| crystal | symmetry | system | functional | remark | result | experiment |
|---|---|---|---|---|---|---|
| ordered In0.5Al0.5Sb | P-4m2 | Te_Sb center, 1 in 16 | PET-MAD-S 1.6+D3(BJ) (machine-learned potential) | - | ΔE_sub -0.34 eV | - |
| bcc antimony | - | - | r²SCAN+SOC | doubtful | electronic density of states near the Fermi level (within about 0.4 eV) 0.599 states/eV per atom | - |
| tungsten disulfide | - | neutral S_W center in a sheet, 36-atom cell | HSEsol | - | ionization energy 5.69 eV | - |
| m-lithium zirconate(010) surface | - | 13.6 Å film | DFT (r2SCAN) | - | conduction band minimum below the vacuum level 2.24 eV | - |
| α-iron(111) surface | - | 7.2 Å film | DFT (PBEsol) | doubtful | net magnetization 2.47 μB/atom | - |
| molybdenum ditelluride | - | 2D form | revTPSS | - | conduction band minimum below the vacuum level 3.86 eV | - |
| ordered InP0.8As0.2 | R3m | - | DFT (PBE) | - | calculated energy of the lowest unoccupied state relative to the highest occupied state 0.040 eV | - |
| CdLa2Si(010) surface | Amm2 | 6.8 Å film | DFT (PBE) | - | E_vac − EF 3.03 eV | - |
| In4SbAs3 | P-43m | - | DFT (LDA) | doubtful: it includes the strain energy of another functional's geometry | formation energy referenced to the F-43m phases of InSb and InAs 17.18 meV per atom | - |
| Sb3ScSe4Te2 | Cm | neutral V_Sb center (site 2 of 3), 30-atom cell | r²SCAN+D3(BJ) | - | average outward displacement of the defect's nearest neighbors -0.073 angstrom; greatest distance moved by any host atom 0.192 angstrom | - |
| face-centered cubic cobalt(111) surface | - | 14.2 Å film | PET-OMat-S (machine-learned potential) | - | E_surf 2.06 J/m^2 | Co (Fm-3m): mean surface energy = 1.95 J/m² (solid-vapour, near melting point) |
| O6Sr2TiZr(100) surface | I4/m | 5.6 Å film | DFT (PBEsol) | - | E_surf 0.99 J/m^2 | - |
| Al5GaSb2As4 | P3m1 | - | DFT (PBEsol) | doubtful | cell volume per atom 24.9 Å3/atom | - |
| zinc gallium selenide | I-4 | Sb_Zn center, under +3% of biaxial strain in the (001) plane, 1 in 5 | DFT (PBE) | doubtful: the moment doesn't fit the electron count, so bands are partly filled on this k-mesh | cell spin magnetic moment 0.749 Bohr magnetons; highest spin moment of any atom 0.139 Bohr magnetons | - |
| MgC2 | I4/mmm | (001) surface, 14.1 Å film | SCAN | - | ionization energy 7.07 eV | - |
| Fe2Co3 | I4/mmm | (001) surface, 21.3 Å film | DFT (PBE) | - | net magnetization 2.11 μB/atom | - |
| ordered HgSe0.5Te0.5 | R3m | In_Hg center (next to 3 Se and 1 Te), 1 in 14 | PBE+D3 | - | calculated energy of the lowest unoccupied state relative to the highest occupied state 0.000 eV | - |
| Na3As-type sodium antimonide(0001) surface | - | 4.8 Å film | SCAN | - | ionization energy 2.82 eV | Na3Sb (P63/mmc): ionisation energy = 3.1 eV (film, effective photoemission threshold of photocathode) |
| ordered Mg0.6Zn0.4O | R-3m | neutral V_Zn center, 40-atom cell | HSE03 | - | calculated largest Eg near the Fermi energy 4.228 eV; calculated energy of the lowest unoccupied state relative to the highest occupied state 0.000 eV; cell spin magnetic moment 2 Bohr magnetons; highest spin moment of any atom 0.235 Bohr magnetons | - |
| magnesium metagermanate(001) surface | C2/m | 5.7 Å film | DFT (r2SCAN) | doubtful: it includes the strain energy of another functional's geometry | E_surf 1.21 J/m^2 | - |
| VWGe2Si2 | P4/mmm | - | PET-OMAD-S (machine-learned potential) | - | GH 137.4 GPa; E_Hill 328.8 GPa; elastic constant C11 303.1 GPa; elastic constant C12 122.7 GPa; elastic constant C13 95.56 GPa; elastic constant C33 393.9 GPa | - |
| AlGaLa2O6(100) surface | I4/m | 10.8 Å film | revPBE+D3(BJ) | - | conduction band minimum below the vacuum level 2.65 eV | - |
| CdMgO4Zn2(11-20) surface | P3m1 | 8.4 Å film | PBEsol+D3(BJ) | - | ionization energy 5.76 eV | - |
| ordered Ge0.25Si0.75 | P3m1 | As_Si center (site 5 of 9), 1 in 27 | DFT (PBE) | doubtful | cell spin magnetic moment 0.111 Bohr magnetons; highest spin moment of any atom 0.007 Bohr magnetons | - |